Simulation summary

ordered Cd₀.₅Zn₀.₅Te (#156) was studied in DFT-PBEsol, where its theoretical smallest direct gap equals 0.718 eV.

Within DFT-PBE, a (110) slab of LiAg₂Ge (lithium silver germanide) (#225) (9.1 Å thin film) is found to have a mean distance to the nearest neighbour of 2.736 Å, a distance between the film's outermost nuclei of 7.075 Å and a shortest distance between two atoms of 2.704 Å.